Relaxed structures from a DFT study of these cases:
- La on Si's site with added H near the interface of nitrided SiO2 on the polar faces of 4H-SiC
- La on Si's site near the interface of nitrided SiO2 on the polar faces of 4H-SiC

They can include metastable forms and reference structures, such as a clean host or a free molecule. Learned potentials proposed many of the starting structures, and made any amorphous part.

A periodic cell (C83H4LaN13O62Si121, charge -1, net moment 1 μB), relaxed in r2SCAN:
284
Lattice="11.0972 0 0 -0.4268 11.089 0 -0.4669 -0.38 26.8402" pbc="T T T"
C 7.985 0.706 0.532
C 2.021 2.062 0.713
C 3.284 7.291 0.688
C 0.207 7.954 0.677
C 10.127 2.944 0.788
C 6.337 6.524 0.75
N 5.001 1.381 0.907
C 1.213 5.062 0.852
N 8.372 8.79 0.874
N 5.402 9.569 0.854
N 2.446 10.254 0.931
N 10.541 10.975 0.885
N 7.089 3.615 0.953
N 4.189 4.289 0.961
N 9.247 5.831 0.989
Si 7.101 10.01 1.247
Si 9.727 1.139 1.304
Si 6.676 1.908 1.338
Si 5.024 7.858 1.28
Si 1.992 8.555 1.327
Si 10.043 9.293 1.289
Si 1.573 0.327 1.358
Si 3.755 2.592 1.357
Si 0.76 3.337 1.422
Si 8.771 4.143 1.42
Si 5.837 4.783 1.427
Si 2.941 5.519 1.421
Si 8.045 7.082 1.398
Si 4.136 10.762 1.355
Si -0.161 6.255 1.455
C 1.575 0.382 3.238
C 9.68 1.139 3.201
C 6.706 1.862 3.223
C 3.71 2.595 3.247
C 4.99 7.778 3.191
C 1.99 8.501 3.219
C 10.123 9.243 3.197
C 7.125 10.033 3.171
C 4.14 10.738 3.237
C 0.741 3.339 3.282
C 8.824 4.096 3.28
C 5.851 4.836 3.288
C 2.88 5.568 3.282
C -0.122 6.292 3.298
C 7.975 7.063 3.266
Si 8.833 10.492 3.836
Si 6.276 0.147 3.868
Si 3.284 0.872 3.885
Si 0.298 1.608 3.879
Si 8.4 2.361 3.876
Si 5.426 3.096 3.886
Si 2.45 3.834 3.905
Si 10.539 4.568 3.909
Si 7.551 5.335 3.914
Si 4.578 6.068 3.903
Si 1.587 6.788 3.899
Si 9.686 7.54 3.892
Si 6.696 8.304 3.857
Si 3.708 9.011 3.86
Si 0.72 9.744 3.868
C 8.832 10.485 5.735
C 6.279 0.146 5.764
C 3.289 0.876 5.771
C 0.297 1.61 5.763
C 8.402 2.363 5.761
C 5.435 3.103 5.765
C 2.444 3.839 5.78
C 10.535 4.578 5.778
C 7.549 5.332 5.791
C 4.574 6.069 5.789
C 1.581 6.788 5.782
C 9.681 7.533 5.767
C 6.69 8.29 5.763
C 3.709 9.009 5.761
C 0.725 9.741 5.758
Si 1.582 0.375 6.408
Si 9.679 1.123 6.371
Si 6.702 1.869 6.409
Si 3.734 2.605 6.387
Si 0.722 3.347 6.385
Si 8.825 4.092 6.399
Si 5.847 4.83 6.419
Si 2.868 5.564 6.416
Si -0.136 6.306 6.403
Si 7.974 7.056 6.412
Si 4.989 7.792 6.42
Si 2.002 8.51 6.407
Si 10.112 9.251 6.383
Si 7.128 10.007 6.404
Si 4.146 10.738 6.401
C 9.669 1.126 8.231
C 3.751 2.612 8.241
C 0.711 3.36 8.242
C 10.109 9.241 8.25
C 1.587 0.373 8.293
C 6.697 1.873 8.301
C 8.817 4.098 8.273
C 5.841 4.831 8.306
C 2.869 5.561 8.296
C -0.143 6.314 8.279
C 7.973 7.052 8.301
C 4.986 7.788 8.313
C 2 8.5 8.286
C 7.129 10.004 8.301
C 4.156 10.738 8.281
Si 2.037 2.141 8.841
Si 10.092 2.845 8.85
Si 10.935 -0.121 8.874
Si 7.979 0.644 8.934
Si 4.984 1.373 8.932
Si 7.122 3.601 8.938
Si 4.136 4.322 8.948
Si 1.149 5.099 8.895
Si 9.258 5.814 8.93
Si 6.267 6.556 8.944
Si 0.29 8.033 8.93
Si 8.414 8.777 8.938
Si 2.464 10.208 8.941
Si 3.279 7.282 8.962
Si 5.421 9.509 8.957
C 2.113 2.402 10.595
C 10.086 2.84 10.709
C 2.636 10.031 10.745
C 10.265 10.89 10.65
C 7.93 0.667 10.848
C 4.963 1.376 10.846
C 7.126 3.612 10.84
C 1.131 5.163 10.769
C 9.257 5.808 10.836
C 6.272 6.558 10.839
C 0.281 8.041 10.845
C 8.39 8.743 10.842
C 4.176 4.356 10.864
C 3.289 7.231 10.875
C 5.462 9.488 10.868
Si 0.729 3.399 11.163
Si 9.679 1.114 11.357
Si 8.858 4.064 11.441
Si 7.969 7.043 11.45
Si 10.079 9.263 11.444
Si 6.665 1.898 11.464
Si 3.702 2.656 11.455
Si 5.858 4.856 11.476
Si 2.841 5.534 11.491
Si -0.141 6.317 11.484
Si 4.985 7.762 11.498
Si 2.013 8.474 11.479
Si 7.138 10.008 11.466
Si 4.168 10.704 11.473
La 1.55 0.452 11.774
C 0.735 3.26 12.91
C 9.917 1.058 13.269
C 6.598 1.914 13.342
C 7.982 7.092 13.324
H 9.168 1.835 13.385
C 3.618 2.605 13.44
C 8.9 4.107 13.352
C 5.85 4.874 13.377
C 2.803 5.526 13.432
C -0.144 6.264 13.438
C 4.958 7.754 13.427
C 1.948 8.529 13.411
C 10.148 9.319 13.412
C 7.115 10.047 13.364
C 4.096 10.74 13.427
Si 2.181 3.772 13.917
Si -0.386 4.393 13.886
Si 7.611 5.366 13.943
Si 8.838 10.541 13.946
Si 6.25 0.189 13.98
Si 5.347 3.175 14.01
Si 9.676 7.591 13.976
Si 6.688 8.299 13.984
Si 3.666 8.995 13.971
Si 0.385 1.855 14.143
Si 4.524 6 14.051
Si 1.539 6.74 14.09
C 1.563 0.458 14.247
Si 3.316 0.903 14.275
Si 7.888 2.874 14.284
Si 0.715 9.766 14.291
C 0.69 3.441 15.245
H 6.699 8.295 15.467
O 8.503 2.196 15.639
O 7.895 5.501 15.568
O 3.482 8.871 15.604
O 8.646 10.739 15.594
N 6.405 0.451 15.732
O 4.533 5.708 15.705
N 9.51 7.759 15.706
O 3.801 0.996 15.842
N 5.406 3.157 15.787
N 1.609 6.702 15.893
N 0.756 9.289 15.983
Si 8.029 0.736 16.217
H 0.678 3.481 16.332
Si 5.219 1.53 16.391
Si 2.159 8.313 16.361
Si 8.96 6.322 16.459
Si 4.993 4.538 16.75
O 10.294 5.4 16.75
Si -0.621 8.69 16.799
Si 0.58 6.169 17.205
O 8.022 0.832 17.803
O 3.901 3.944 17.846
O 6.095 5.201 17.75
O 8.214 6.788 17.79
O -0.002 7.576 17.819
O 2.661 8.224 17.88
O 9.74 9.618 17.908
O 5.121 1.631 18.015
O 1.143 5.563 18.634
Si 6.865 6.366 18.552
O 5.948 7.693 18.715
O 0.302 0.615 18.832
Si 4.048 2.613 18.774
O 2.611 1.887 18.916
Si 7.658 0.387 19.302
O 2.058 10.323 19.287
O 6.057 10.349 19.349
Si 10.022 10.449 19.256
Si 2.494 8.77 19.374
Si 1.773 0.67 19.521
Si 5.549 8.851 19.771
O 9.035 -0.222 19.858
O 7.421 5.814 19.961
Si 0.68 6.324 20.032
O 3.962 8.793 20.05
O 7.415 1.742 20.148
O 10.137 6.203 20.141
O 1.457 7.771 20.133
O 4.584 2.884 20.267
O -0.356 9.78 20.586
Si 8.795 5.524 20.769
O 8.92 3.896 20.885
O 1.505 0.806 21.133
O 6.262 8.449 21.158
Si 7.916 2.71 21.358
O 1.18 5.594 21.401
Si 5.118 2.634 21.765
Si 0.246 10.667 21.826
O 6.548 3.382 21.93
O 5.418 1.079 22.142
O 8.564 6.151 22.231
O 7.624 10.416 22.192
O 8.653 1.837 22.509
Si 6.62 9.206 22.523
O 10.562 0.089 22.751
O 3.988 3.123 22.794
O 1.274 9.895 22.813
Si 9.002 0.335 23.01
Si 1.282 5.77 22.999
O 5.308 9.814 23.235
O 2.33 6.923 23.433
Si 5.282 0.242 23.523
Si 7.72 6.607 23.507
O 7.324 8.161 23.489
O 1.825 4.375 23.586
O 6.389 5.698 23.663
O -0.112 6.128 23.722
O 3.726 0.227 23.883
Si 3.18 3.666 24.07
Si 2.044 10.357 24.169
O 8.663 0.022 24.58
O 4.58 7.319 24.663
O 6.163 0.866 24.751
O 4.196 4.686 24.806
Si 5.291 5.868 24.828
O 8.628 6.523 24.82
Si 2.984 7.519 24.779
O 2.578 9.056 24.936
O 1.504 0.13 25.124
O 2.649 2.527 25.085
Si 10.124 6.05 25.093
O -0.055 2.156 25.198
O 8.27 2.375 25.336
O 9.989 4.466 25.448
Si 7.616 0.867 25.507
Si 1.417 1.65 25.687
Si 9.735 2.911 25.815
O 2.53 6.697 26.108
O -0.285 7.151 26.103
O 6.133 5.892 26.197
H 0.795 4.685 26.603

A periodic cell (C83H4LaN13O62Si121, charge -1, net moment 1 μB), relaxed in r2SCAN:
284
Lattice="11.0972 0 0 -0.4268 11.089 0 -0.4669 -0.38 26.8402" pbc="T T T"
C 7.975 0.71 0.534
C 2.01 2.066 0.717
C 3.272 7.296 0.694
C 0.196 7.957 0.686
C 10.116 2.948 0.793
C 6.326 6.528 0.755
N 4.988 1.385 0.913
C 1.201 5.066 0.86
N 8.36 8.793 0.88
N 5.389 9.573 0.86
N 2.433 10.257 0.936
N 10.529 10.978 0.891
N 7.078 3.619 0.959
N 4.176 4.293 0.968
N 9.236 5.834 0.996
Si 9.715 1.143 1.308
Si 6.665 1.912 1.342
Si 5.011 7.862 1.285
Si 1.979 8.559 1.335
Si 10.031 9.296 1.297
Si 7.089 10.014 1.252
Si 1.56 0.331 1.364
Si 3.742 2.596 1.364
Si 0.749 3.341 1.429
Si 8.76 4.146 1.426
Si 5.825 4.787 1.433
Si 2.929 5.523 1.428
Si 8.034 7.085 1.405
Si 4.122 10.766 1.361
Si -0.173 6.258 1.464
C 1.56 0.386 3.245
C 9.666 1.143 3.206
C 6.692 1.865 3.227
C 4.976 7.78 3.196
C 1.976 8.504 3.228
C 10.109 9.246 3.205
C 7.112 10.036 3.176
C 4.124 10.742 3.243
C 3.695 2.599 3.253
C 0.727 3.343 3.289
C 8.812 4.098 3.287
C 5.838 4.84 3.294
C 2.865 5.572 3.291
C -0.135 6.295 3.309
C 7.963 7.065 3.273
Si 8.819 10.495 3.843
Si 6.26 0.149 3.872
Si 3.268 0.877 3.893
Si 0.283 1.612 3.887
Si 8.387 2.364 3.881
Si 5.409 3.1 3.89
Si 2.436 3.838 3.914
Si 10.527 4.572 3.919
Si 7.539 5.337 3.921
Si 4.564 6.071 3.91
Si 1.573 6.792 3.911
Si 9.673 7.543 3.903
Si 6.682 8.304 3.859
Si 3.693 9.014 3.866
Si 0.706 9.748 3.877
C 8.816 10.488 5.742
C 6.26 0.147 5.767
C 3.271 0.881 5.779
C 0.28 1.616 5.771
C 8.387 2.365 5.765
C 5.413 3.107 5.769
C 2.426 3.843 5.791
C 10.524 4.581 5.79
C 7.537 5.332 5.798
C 4.556 6.07 5.798
C 1.567 6.794 5.796
C 9.669 7.536 5.781
C 6.675 8.286 5.762
C 3.693 9.012 5.768
C 0.709 9.747 5.768
Si 1.563 0.382 6.419
Si 9.663 1.127 6.381
Si 6.682 1.874 6.403
Si 3.713 2.609 6.401
Si 0.708 3.348 6.401
Si 8.813 4.092 6.408
Si 5.832 4.831 6.423
Si 2.85 5.566 6.431
Si -0.146 6.308 6.419
Si 7.96 7.055 6.418
Si 4.973 7.792 6.422
Si 1.986 8.519 6.42
Si 10.097 9.257 6.396
Si 7.109 10.002 6.397
Si 4.126 10.74 6.408
C 9.647 1.129 8.244
C 1.563 0.385 8.303
C 6.671 1.881 8.285
C 3.725 2.617 8.259
C 0.7 3.359 8.261
C 8.809 4.098 8.282
C 5.83 4.832 8.311
C 2.85 5.564 8.316
C -0.149 6.312 8.3
C 7.961 7.05 8.309
C 4.97 7.785 8.313
C 1.983 8.514 8.3
C 10.095 9.247 8.266
C 7.105 9.991 8.285
C 4.129 10.74 8.289
Si 10.919 -0.111 8.899
Si 7.935 0.634 8.896
Si 4.963 1.376 8.93
Si 2.015 2.142 8.882
Si 10.087 2.849 8.87
Si 7.115 3.6 8.936
Si 1.134 5.085 8.929
Si 9.249 5.813 8.94
Si 6.254 6.556 8.949
Si 0.276 8.037 8.944
Si 8.397 8.777 8.939
Si 4.128 4.328 8.958
Si 3.261 7.292 8.964
Si 5.395 9.507 8.951
Si 2.428 10.231 8.966
C 2.094 2.393 10.646
C 10.083 2.833 10.736
C 10.241 10.91 10.682
C 7.846 0.636 10.769
C 4.942 1.381 10.836
C 7.133 3.605 10.84
C 1.122 5.136 10.82
C 9.257 5.807 10.846
C 6.263 6.556 10.847
C 8.373 8.741 10.843
C 2.564 10.094 10.783
C 4.18 4.365 10.871
C 3.267 7.257 10.869
C 0.266 8.045 10.86
C 5.418 9.482 10.858
Si 9.551 1.102 11.299
Si 0.718 3.373 11.281
Si 6.638 1.884 11.435
Si 7.096 9.988 11.446
Si 3.705 2.66 11.461
Si 8.87 4.066 11.453
Si 5.873 4.845 11.482
Si 2.849 5.557 11.483
Si -0.141 6.319 11.502
Si 7.966 7.039 11.452
Si 4.967 7.76 11.496
Si 1.991 8.508 11.491
Si 10.063 9.273 11.451
Si 4.132 10.717 11.471
La 1.467 0.511 11.915
C 9.474 1.045 13.145
C 0.775 3.212 13.068
C 6.659 1.895 13.316
C 8.007 7.061 13.326
C 7.067 9.978 13.348
C 3.696 2.621 13.438
C 8.94 4.049 13.394
C 5.919 4.848 13.394
C 2.859 5.574 13.394
C 4.956 7.74 13.428
C 1.944 8.558 13.429
C 10.148 9.345 13.425
C 4.107 10.742 13.426
H 10.463 1.33 13.523
C -0.118 6.272 13.454
Si 8.388 2.349 13.891
Si 2.316 3.851 13.909
Si 7.675 5.327 13.941
Si 8.754 10.49 13.915
Si 6.259 0.169 13.973
Si 5.442 3.146 14.003
Si -0.303 4.411 13.961
Si 4.57 5.991 14.044
Si 9.694 7.597 13.986
Si 6.68 8.253 13.981
Si 3.67 9 13.98
Si 1.571 6.759 14.098
Si 3.38 0.919 14.289
C 1.625 0.487 14.372
Si 0.717 9.793 14.352
Si 0.688 2.036 14.707
C 1.116 3.747 15.384
O 8.492 2.174 15.532
H 6.7 8.253 15.465
O 7.911 5.438 15.569
O 3.478 8.9 15.614
O 8.647 10.711 15.566
N 6.429 0.424 15.722
O 4.556 5.691 15.692
N 9.507 7.736 15.712
N 5.524 3.163 15.773
O 3.861 1.046 15.851
N 1.63 6.727 15.896
N 0.738 9.29 16.023
Si 8.056 0.744 16.186
Si 5.296 1.546 16.389
H 1.271 3.918 16.449
Si 2.161 8.33 16.377
Si 8.969 6.28 16.45
Si 5.04 4.524 16.731
O 10.318 5.379 16.73
Si 10.458 8.667 16.818
Si 0.599 6.159 17.198
O 8.05 0.874 17.772
O 3.93 3.916 17.802
O 6.102 5.206 17.76
O 8.237 6.75 17.786
O -0.004 7.553 17.826
O 2.669 8.231 17.89
O 9.716 9.591 17.926
O 5.181 1.637 18.015
O 1.157 5.56 18.636
Si 6.88 6.369 18.552
O 5.983 7.712 18.691
O 0.336 0.589 18.79
Si 4.079 2.602 18.754
O 2.643 1.868 18.883
Si 10.03 10.455 19.247
Si 7.675 0.421 19.27
O 2.088 10.321 19.32
O 6.087 10.364 19.319
Si 2.518 8.768 19.388
Si 1.793 0.667 19.506
Si 5.581 8.868 19.748
O 9.056 -0.165 19.843
O 7.424 5.836 19.972
Si 0.688 6.328 20.032
O 3.996 8.79 20.043
O 7.411 1.765 20.128
O 10.144 6.212 20.144
O 1.475 7.77 20.14
O 4.58 2.89 20.257
O -0.357 9.795 20.587
Si 8.8 5.535 20.771
O 8.921 3.907 20.877
O 1.498 0.832 21.111
O 6.297 8.467 21.135
Si 7.912 2.724 21.346
O 1.179 5.596 21.405
Si 5.114 2.645 21.756
Si 0.248 10.692 21.817
O 6.544 3.396 21.919
O 5.418 1.091 22.134
O 8.571 6.148 22.24
O 7.647 10.425 22.182
O 8.644 1.851 22.501
Si 6.638 9.219 22.507
O 10.571 0.121 22.748
O 3.986 3.131 22.789
O 1.278 9.92 22.801
Si 9.009 0.354 23.005
Si 1.279 5.773 23.003
O 5.32 9.825 23.212
O 2.328 6.925 23.436
Si 5.287 0.248 23.512
Si 7.721 6.615 23.508
O 7.33 8.17 23.478
O 1.821 4.378 23.588
O 6.385 5.711 23.666
O -0.114 6.132 23.73
O 3.733 0.23 23.88
Si 3.179 3.671 24.069
Si 2.044 10.369 24.164
O 8.665 0.036 24.574
O 6.163 0.869 24.745
O 4.574 7.327 24.67
O 4.193 4.692 24.805
Si 5.287 5.878 24.831
O 8.623 6.533 24.825
Si 2.977 7.526 24.783
O 2.567 9.063 24.931
O 1.505 0.141 25.122
O 2.648 2.533 25.086
Si 10.118 6.057 25.098
O -0.06 2.165 25.203
O 8.264 2.382 25.339
Si 7.613 0.872 25.505
O 9.98 4.473 25.454
Si 1.413 1.658 25.689
Si 9.729 2.918 25.821
O 2.52 6.705 26.113
O -0.293 7.156 26.112
O 6.125 5.898 26.202
H 0.783 4.69 26.611

A periodic cell (C83H4LaN13O62Si121), relaxed in r2SCAN:
284
Lattice="11.0972 0 0 -0.4268 11.089 0 -0.4669 -0.38 26.8402" pbc="T T T"
C 7.989 0.716 0.536
C 2.025 2.072 0.716
C 6.341 6.533 0.748
C 3.287 7.301 0.689
C 0.21 7.965 0.68
C 10.13 2.954 0.791
N 5.006 1.392 0.912
C 1.216 5.072 0.856
N 8.378 8.802 0.878
N 5.407 9.581 0.858
N 2.451 10.265 0.936
N 10.546 10.986 0.891
N 7.094 3.625 0.956
N 4.194 4.299 0.964
N 9.252 5.841 0.993
Si 7.106 10.022 1.246
Si 9.732 1.15 1.304
Si 6.682 1.919 1.337
Si 5.028 7.869 1.275
Si 1.995 8.566 1.326
Si 10.049 9.305 1.29
Si 1.578 0.338 1.359
Si 3.759 2.603 1.355
Si 0.763 3.347 1.422
Si 8.776 4.153 1.418
Si 5.843 4.794 1.425
Si 2.946 5.529 1.419
Si 8.05 7.093 1.395
Si 4.141 10.773 1.355
Si -0.156 6.266 1.455
C 1.58 0.393 3.244
C 9.687 1.151 3.207
C 6.714 1.873 3.224
C 4.996 7.789 3.19
C 1.995 8.513 3.223
C 10.129 9.256 3.204
C 7.132 10.044 3.174
C 4.146 10.75 3.241
C 3.716 2.606 3.25
C 0.745 3.35 3.286
C 8.83 4.107 3.283
C 5.858 4.848 3.289
C 2.885 5.58 3.283
C -0.118 6.305 3.302
C 7.982 7.075 3.268
Si 8.84 10.504 3.837
Si 6.284 0.158 3.864
Si 3.288 0.883 3.885
Si 0.305 1.618 3.882
Si 8.408 2.373 3.875
Si 5.434 3.108 3.881
Si 2.456 3.846 3.901
Si 10.544 4.582 3.906
Si 7.558 5.348 3.911
Si 4.584 6.08 3.898
Si 1.592 6.799 3.895
Si 9.692 7.554 3.894
Si 6.702 8.315 3.853
Si 3.714 9.021 3.855
Si 0.726 9.757 3.871
C 8.84 10.499 5.742
C 6.289 0.157 5.763
C 3.294 0.888 5.78
C 0.306 1.622 5.775
C 8.413 2.375 5.765
C 5.446 3.115 5.762
C 2.45 3.851 5.78
C 10.541 4.595 5.778
C 7.559 5.347 5.792
C 4.58 6.08 5.789
C 1.587 6.798 5.781
C 9.689 7.552 5.777
C 6.697 8.302 5.765
C 3.716 9.018 5.761
C 0.733 9.757 5.772
Si 1.589 0.389 6.423
Si 9.687 1.135 6.375
Si 6.712 1.88 6.401
Si 3.746 2.621 6.374
Si 0.726 3.365 6.377
Si 8.832 4.106 6.394
Si 5.856 4.843 6.41
Si 2.875 5.575 6.41
Si -0.129 6.322 6.401
Si 7.982 7.07 6.41
Si 4.996 7.801 6.414
Si 2.01 8.518 6.399
Si 10.119 9.27 6.393
Si 7.137 10.018 6.4
Si 4.158 10.746 6.388
C 9.676 1.139 8.244
C 3.768 2.631 8.231
C 0.712 3.384 8.237
C 1.598 0.391 8.34
C 6.706 1.883 8.298
C 8.825 4.113 8.272
C 5.854 4.845 8.301
C 2.877 5.572 8.298
C -0.134 6.332 8.284
C 7.983 7.067 8.307
C 4.995 7.795 8.314
C 2.007 8.501 8.28
C 10.119 9.267 8.274
C 7.142 10.013 8.302
C 4.173 10.743 8.27
Si 2.052 2.19 8.814
Si 10.096 2.861 8.849
Si 10.927 -0.097 8.91
Si 7.985 0.653 8.931
Si 4.992 1.381 8.91
Si 7.13 3.613 8.926
Si 4.154 4.342 8.937
Si 1.156 5.117 8.894
Si 9.266 5.828 8.926
Si 6.279 6.566 8.942
Si 0.296 8.051 8.933
Si 8.424 8.788 8.944
Si 5.438 9.512 8.945
Si 2.493 10.195 8.912
Si 3.289 7.289 8.959
C 2.135 2.503 10.564
C 10.707 -0.143 10.725
C 10.09 2.865 10.712
C 2.685 9.986 10.714
C 7.934 0.671 10.842
C 4.952 1.374 10.829
C 7.134 3.614 10.829
C 1.136 5.19 10.778
C 9.266 5.824 10.836
C 6.289 6.564 10.845
C 4.205 4.385 10.859
C 3.3 7.232 10.88
C 0.287 8.068 10.858
C 8.414 8.76 10.854
C 5.488 9.481 10.86
Si 0.72 3.435 11.164
Si 9.656 1.17 11.422
Si 6.662 1.895 11.44
Si 3.734 2.699 11.428
Si 8.86 4.084 11.428
Si 7.984 7.056 11.45
Si 4.201 10.684 11.444
Si 5.888 4.859 11.479
Si 2.853 5.541 11.489
Si -0.137 6.342 11.483
Si 4.997 7.76 11.497
Si 2.021 8.464 11.481
Si 10.094 9.293 11.476
Si 7.154 10.011 11.466
La 1.695 0.505 11.555
C 0.733 3.26 12.915
C 6.658 1.899 13.318
C 7.988 7.068 13.327
H 0.816 0.236 13.379
C 9.725 1.191 13.366
C 3.637 2.603 13.396
C 8.888 4.067 13.358
C 5.889 4.841 13.398
C 2.817 5.516 13.433
C -0.142 6.278 13.439
C 4.961 7.737 13.431
C 1.945 8.52 13.424
C 7.106 10.028 13.365
C 4.081 10.722 13.39
C 10.128 9.332 13.456
Si 8.386 2.374 13.93
Si 2.193 3.77 13.912
Si -0.392 4.427 13.881
Si 7.642 5.338 13.938
Si 6.241 0.177 13.964
Si 5.407 3.139 14.002
Si 9.661 7.586 13.997
Si 6.69 8.279 13.991
Si 3.666 8.974 13.98
Si 8.801 10.57 13.986
Si 4.545 5.976 14.063
Si 1.548 6.72 14.109
C 1.454 0.444 14.235
Si 3.324 0.908 14.163
Si 0.269 1.951 14.174
Si 0.691 9.661 14.346
C 0.695 3.481 15.254
H 6.705 8.275 15.473
O 8.393 2.208 15.576
O 7.905 5.427 15.56
O 3.47 8.868 15.611
O 8.58 10.751 15.626
N 6.329 0.424 15.711
O 4.54 5.692 15.708
N 9.502 7.722 15.722
O 3.699 0.997 15.752
N 5.398 3.13 15.764
N 1.611 6.679 15.906
N 0.752 9.257 16.024
Si 7.948 0.768 16.218
H 0.678 3.524 16.341
Si 5.135 1.503 16.351
Si 2.168 8.281 16.393
Si 8.947 6.27 16.465
Si 4.991 4.508 16.748
O 10.294 5.371 16.758
Si 10.455 8.65 16.832
Si 0.577 6.139 17.227
O 7.93 0.886 17.796
O 3.879 3.915 17.819
O 6.081 5.172 17.757
O 8.186 6.753 17.777
O -0.007 7.543 17.837
O 2.669 8.195 17.903
O 9.714 9.584 17.919
O 5.017 1.572 17.967
O 1.145 5.539 18.65
Si 6.841 6.347 18.561
O 5.926 7.676 18.715
O 0.276 0.588 18.813
Si 3.999 2.586 18.759
O 2.552 1.884 18.895
Si 7.611 0.395 19.296
O 2.036 10.308 19.275
O 6.024 10.34 19.332
Si 9.99 10.436 19.261
Si 2.481 8.758 19.396
Si 1.741 0.652 19.513
O 8.997 -0.215 19.821
Si 5.534 8.842 19.773
O 7.408 5.813 19.969
Si 0.67 6.305 20.05
O 10.128 6.181 20.139
O 1.436 7.76 20.14
O 3.947 8.785 20.068
O 7.371 1.737 20.156
O 4.558 2.842 20.242
O -0.395 9.781 20.598
Si 8.782 5.512 20.776
O 8.894 3.885 20.881
O 1.484 0.797 21.121
O 6.261 8.451 21.154
Si 7.878 2.711 21.36
O 1.173 5.58 21.416
Si 5.085 2.631 21.753
Si 0.222 10.671 21.833
O 6.508 3.395 21.911
O 5.4 1.084 22.15
O 8.565 6.142 22.237
O 7.631 10.414 22.178
O 8.609 1.842 22.516
Si 6.623 9.209 22.519
O 10.548 0.122 22.751
O 3.947 3.134 22.766
O 1.251 9.9 22.818
Si 8.985 0.344 23.009
Si 1.275 5.77 23.014
O 5.315 9.821 23.235
O 2.333 6.918 23.433
Si 5.274 0.244 23.53
Si 7.72 6.609 23.51
O 7.328 8.163 23.482
O 1.805 4.378 23.616
O 6.388 5.701 23.663
O -0.118 6.145 23.728
O 3.718 0.217 23.885
Si 3.171 3.667 24.068
Si 2.03 10.355 24.173
O 8.646 0.022 24.577
O 4.579 7.319 24.67
O 6.152 0.873 24.759
O 4.199 4.68 24.796
Si 5.289 5.867 24.826
O 8.622 6.529 24.828
Si 2.982 7.518 24.78
O 2.562 9.051 24.938
O 1.498 0.13 25.134
O 2.656 2.521 25.084
Si 10.12 6.06 25.098
O -0.053 2.163 25.202
O 8.271 2.379 25.34
Si 7.609 0.875 25.507
O 9.991 4.474 25.453
Si 1.419 1.653 25.687
Si 9.737 2.919 25.815
O 2.529 6.696 26.112
O -0.287 7.16 26.109
O 6.131 5.889 26.198
H 0.797 4.695 26.606
